First-principles data

Task: estimate the HSE06 result for Cu2BeSnS4 (space group I-4).
Answer: computed least direct gap 1.87 eV, computed band gap with spin-orbit coupling 1.87 eV, density 4.28 g/cm³ and energy above competing phases -6 meV/atom

Task: estimate the r2SCAN+rVV10 result for Rb9Sc8O16 (space group Cmmm).
Answer: volume 20 Å³ per atom

Task: estimate the r2SCAN result for Ca9 O40 Re10 (space group I-4) (remark: the magnetic order is undecided).
Answer: largest atomic moment 0.33 μB, magnetisation 0.09 T, size of the spin polarisation at Fermi level 100 % and lead of parallel spins over the best other order -1 meV per magnetic atom

Task: estimate the r2SCAN result for the (0001) surface of Ir1 Pt1 Rh1 (space group P-3m1) (remark: on (0001), next to Pt).
Answer: barrier to splitting gaseous H2O in r2SCAN 0.94 eV, barrier to splitting adsorbed H2O in r2SCAN 1.20 eV, transition-state energy for splitting H2O in r2SCAN 0.94 eV and energy of H2O's fragments side by side in r2SCAN 0.75 eV

Q: What does DD-RSH-CAM give for Ca2 F1 N1 (space group I41/amd) (atoms: as cut)?
A: The computed band gap by DD-RSH-CAM is 3.59 eV.

Task: estimate the r2SCAN result for Mn2 O5 Si1 (space group Pnnm).
Answer: volume 12 Å³ per atom

Q: What does r2SCAN give for the (111) surface of Cr1 Ga1 O4 (space group Cmcm)?
A: The ionization potential is 6.5 eV.

Task: estimate the r2SCAN+rVV10 result for Be3 Cl3 P1 S2 Si1 (space group C222).
Answer: density 2.34 g/cm³, energy above competing phases 59 meV/atom and cohesive energy 4.18 eV/atom